HISS predicts that a nitrogen substitutional on oxygen (NO) in baddeleyite-type HfO2 (O site with Hf coordination number 3 and average bond distance 2.08 Å, supercell moment 1 μB for charge +4, 0 μB for charge +3, metastable atomic arrangement for charge +4) (remark: it has rearranged away from the named sites; one charge is never the lowest (negative U)) has a mass-weighted atomic displacement between the relaxed +4 and +3 charge states of 2.85 amu^½ Å and a ΔR_max between charge states +4 and +3 of 0.16 Å.
DFT-r2SCAN gives the vacancy–vacancy complex (VGa–VN) in α-GaN (total magnetization (μB): 2 for q = +2, 1 for q = +1) a mass-weighted atomic displacement between the relaxed +2 and +1 charge states of 1.44 amu^½ Å and a ΔR_max between charge states +2 and +1 of 0.08 Å.
DFT-r2SCAN predicts that a germanium substitutional on aluminum (GeAl) in wurtzite AlN (P6_3mc, No. 186) (total magnetization (μB): 1 for q = 0, 0 for q = -1) (remark: one charge is never the lowest (negative U)) has a mass-weighted atomic displacement between the relaxed 0 and -1 charge states of 3.93 amu^½ Å and a ΔR_max between charge states 0 and -1 of 0.73 Å.
DD-r2SCAN predicts that Ti on Si's site next to a vacancy of C in 4H-SiC (P63mc) (on the hexagonal site of C and the quasi-cubic site of Si, net spin 0 μB at charge 0 and 1 μB at charge -1) (remark: the spin is unsure) has a mass-weighted atomic displacement between the relaxed 0 and -1 charge states of 1.29 amu^½ Å and a ΔR_max between charge states 0 and -1 of 0.11 Å.
DFT-r2SCAN predicts that S on O's site in alpha-quartz SiO2 (P3221) (net spin 1 μB at charge +1 and 0 μB at charge 0) has a mass-weighted atomic displacement between the relaxed +1 and 0 charge states of 1.74 amu^½ Å and a ΔR_max between charge states +1 and 0 of 0.11 Å.
HISS gives the bismuth–vacancy complex (BiGe–VGe) in diamond-cubic Ge (total magnetization (μB): 1 for q = -2, 0 for q = -3) a mass-weighted atomic displacement between the relaxed -2 and -3 charge states of 2.44 amu^½ Å and a ΔR_max between charge states -2 and -3 of 0.10 Å.
DFT-HSE06 predicts that interstitial H near the interface of pseudomorphic Ge on Si(001) (2.7 Å into the Si from interface 1, bonded to 1 Ge + 1 Si at charge +1, bonded to 1 Si at charge -1) (remark: one site in one model; one charge is only metastable; this method missed its lab check; includes rebonding) has a ΔQ between the relaxed geometries of charge states 0 and -1 of 5.8 amu^½ Å.
HISS gives an oxygen substitutional on nitrogen (ON) in beta-Si3N4 (N site, CN = 3 (Si), d_avg = 1.73 Å, M = 0 μB (q = +1), 1 μB (q = 0)) (remark: one charge is never the lowest (negative U)) a mass-weighted atomic displacement between the relaxed +1 and 0 charge states of 6.03 amu^½ Å and a ΔR_max between charge states +1 and 0 of 1.07 Å.